Q: What does r2SCAN give for the Va<sub>C</sub>–Ti<sub>Si</sub> center in 4H-carborundum in P6<sub>3</sub>mc (on a hexagonal C lattice site and a quasi-cubic Si lattice site, total spin moment 0 μB in the 0 charge state and 1 μB in the -1 charge state) (remark: the spin is unsure; a lower electronic state was found; such values missed their lab check)?
A: The emission linewidth at 0 K for electron capture by the 0 charge state is 0.38 eV and the full width at half maximum of the emission band at 0 K for hole capture at charge -1 is 0.37 eV.